First-principles data

crystal & system & functional & remark & transition-state energy relative to the isolated neutral dangling bond, gas-phase H$_2$ and a hole at the Si valence-band maximum [eV] & final-state energy relative to the isolated neutral dangling bond, gas-phase H$_2$ and a hole at the Si VBM [eV] \\
\hline
Si dangling bond back-bonded to two Si and one O near the HfSiO$_4$/Si(001) interface & 0.7 Å into the Si from interface 1, the upper (001) face of Si against HfSiO4, total charge +1, reaction: Si-H + H in a bond of the channel → bare Si + H2 & r²SCAN & one path at one site in one model; the same calculation in HSE06 missed its lab check & 0.64 & -0.01 \\